Computed values

| Compound | Space group | System | Theory | Remark | Result | experiment |
|---|---|---|---|---|---|---|
| CoNiGeSi | P2₁ | - | DFT (PBE) | - | density of states within about 0.2 eV of the Fermi level 0.472 states/eV per atom | - |
| CsCl-type SrCd | - | - | r2SCAN meta-GGA | - | density of states within about 0.2 eV of the Fermi level 0.710 states/eV per atom; mean Fermi velocity 6.139 10⁵ m/s | - |
| HfTa₂TiSi₄ | Pmmm | at 10 GPa | r2SCAN+rVV10 | - | density of states within about 0.2 eV of the Fermi level 0.404 states/eV per atom | - |
| Nb₂Se₃Te | - | isolated sheet | DFT-LDA | - | density of states within about 0.2 eV of the Fermi level 0.876 states/eV per atom | - |
| A15 Mo₃Ga | Pm3̄n | uniaxial strain ε = -1.5% along [001] | DFT (PBE) | - | density of states within about 0.2 eV of the Fermi level 0.454 states/eV per atom; energy relative to the unstrained cell 4.315 meV/atom; uniaxial stress, positive in tension -5.824 GPa | - |
| Ru₂PAs | Pmc2₁ | +2.25% shear deformation between [010] and [001] | TPSS | - | density of states within about 0.2 eV of the Fermi level 0.533 states/eV per atom | - |
| MoTiN2 | P4/mmm | - | DFT (PBE) | doubtful | density of states within about 0.2 eV of the Fermi level 0.591 states/eV per atom | - |
| Ti₄B₃C | Pm | +2.4% equibiaxial strain in (001) | optB88-vdW | - | density of states within about 0.2 eV of the Fermi level 0.498 states/eV per atom | - |
| Ta | Im-3m | - | vdW-DF-cx | - | density of states within about 0.2 eV of the Fermi level 1.310 states/eV per atom; mean Fermi velocity 6.136 10⁵ m/s; shear modulus (Hill average) 70.98 GPa; Young's modulus (Hill average) 191.4 GPa; elastic constant C11 293.0 GPa; elastic constant C12 169.4 GPa | shear modulus 69 GPa (bcc (A2)), Young's modulus 186 GPa (wire), C11 267 GPa (bcc, single crystal, 298 K), C12 154.5 GPa (bcc, 298 K) |
| NiPdGeSi | Pm | on the lattice of PtPdGeSi | DFT (PBE) | - | density of states within about 0.2 eV of the Fermi level 0.338 states/eV per atom | - |
| RuPt | P6̄m2 | under biaxial strain of +3% in the (112̄0) plane, other dimensions fixed | DFT-LDA | - | density of states within about 0.2 eV of the Fermi level 1.557 states/eV per atom; mean Fermi velocity 3.308 10⁵ m/s | - |
| ThCr2Si2-type BaRu₂As₂ | - | - | DFT (PBE) | - | density of states within about 0.2 eV of the Fermi level 0.366 states/eV per atom | - |
| InGa3N2Sb2 | R3m | - | DFT-LDA | - | density of states within about 0.2 eV of the Fermi level 0.208 states/eV per atom | - |
| ErCoGa5 | P4/mmm | - | r2SCAN meta-GGA | - | density of states within about 0.2 eV of the Fermi level 0.857 states/eV per atom; spin polarisation near the Fermi level -66.54 %; largest spin moment on one atom 2.669 μB | - |
| WSnS₃Se | P3m1 | +1% equibiaxial strain in (0001) | vdW-DF-C09 | - | density of states within about 0.2 eV of the Fermi level 0.279 states/eV per atom | - |
| GaAs (gallium monoarsenide) | - | isolated sheet | WC | doubtful | density of states within about 0.2 eV of the Fermi level 0.113 states/eV per atom | - |
| CuS (copper(II) sulphide) | P4₂/mmc | - | DFT (PBE) | - | density of states within about 0.2 eV of the Fermi level 0.387 states/eV per atom; mean Fermi velocity 6.276 10⁵ m/s | - |
| LaPt₃Ga₂ | P6/mmm | - | r2SCAN+rVV10 | - | density of states within about 0.2 eV of the Fermi level 0.322 states/eV per atom | - |
| CsLaIrO₄ | I4mm | keeping the RbLaIrO₄ lattice | rSCAN | - | density of states within about 0.2 eV of the Fermi level 0.578 states/eV per atom | - |
| AlSb | R-3m | - | r2SCAN meta-GGA | - | density of states within about 0.2 eV of the Fermi level 0.500 states/eV per atom; mean Fermi velocity 14.10 10⁵ m/s | - |
| Ni₃Zn₃GaSb | Amm2 | -1.2% equibiaxial strain in (001) | DFT (PBEsol) | - | density of states within about 0.2 eV of the Fermi level 0.425 states/eV per atom; energy relative to the unstrained cell 1.774 meV/atom; mean in-plane stress, positive in tension -1.691 GPa | - |
| HfZrN₂ | P6̄m2 | uniaxially strained by +3.6% along [0001], zero transverse strain | r2SCAN meta-GGA | - | density of states within about 0.2 eV of the Fermi level 0.309 states/eV per atom | - |
| NbSe₂ (niobium(IV) selenide) | - | isolated sheet, -0.5% equibiaxial in-plane strain | DFT (PBEsol) | - | density of states within about 0.2 eV of the Fermi level 0.879 states/eV per atom; energy relative to the unstrained cell 0.913 meV/atom; mean in-plane stress, positive in tension -0.639 N/m | - |
| CuCo₇ | P4/mmm | - | DFT (PBE) | - | density of states within about 0.2 eV of the Fermi level 1.129 states/eV per atom; spin polarisation near the Fermi level -73.24 %; largest spin moment on one atom 1.664 μB | - |
| TaMoS2Se2 | P3m1 | -1.5% biaxial strain in the (0001) plane | DFT (PBE) | - | density of states within about 0.2 eV of the Fermi level 0.429 states/eV per atom | - |
| SrAl₄ | I4/mmm | -1.5% equibiaxial strain in (110) | DFT (PBEsol) | - | density of states within about 0.2 eV of the Fermi level 0.253 states/eV per atom; energy relative to the unstrained cell 4.047 meV/atom; mean in-plane stress, positive in tension -2.013 GPa | - |
| CoNi₃Ge₂Si₂ | Pm | uniaxial strain ε = +3% along [010] | DFT (PBE) | - | density of states within about 0.2 eV of the Fermi level 0.306 states/eV per atom | - |
| WMo | Ama2 | - | DFT (PBEsol) | - | density of states within about 0.2 eV of the Fermi level 0.417 states/eV per atom | - |
| VSnS4 | C2/m | +0.8% uniaxial strain along [001] | PBE+D3(BJ) | - | density of states within about 0.2 eV of the Fermi level 0.443 states/eV per atom; spin polarisation near the Fermi level 54.80 %; largest spin moment on one atom 0.752 μB; energy relative to the unstrained cell 0.408 meV/atom; uniaxial stress, positive in tension 0.945 GPa | - |
| MnCrGa2 | Fm-3m | - | BLYP | - | density of states within about 0.2 eV of the Fermi level 0.645 states/eV per atom; mean Fermi velocity 3.536 10⁵ m/s; spin polarisation near the Fermi level -51.70 %; largest spin moment on one atom 2.203 μB | - |
| CoAuSi₂ | Pmn2₁ | uniaxially strained by -3.6% along [100], zero transverse strain | DFT (PBE) | - | density of states within about 0.2 eV of the Fermi level 0.352 states/eV per atom; uniaxial stress, positive in tension -7.801 GPa | - |
| CaPd5 | P6/mmm | on the lattice of CaCu5 | DFT (PBE) | - | density of states within about 0.2 eV of the Fermi level 0.710 states/eV per atom; shear modulus (Hill average) 96.72 GPa; Young's modulus (Hill average) 259.5 GPa; elastic constant C11 339.7 GPa; elastic constant C12 194.1 GPa; elastic constant C13 230.3 GPa | - |